Computed values

When C35H30BrFN4O4 (space group P1) is calculated with r2SCAN+rVV10, the hole mass (at 4° from a) is 8.4 m_e.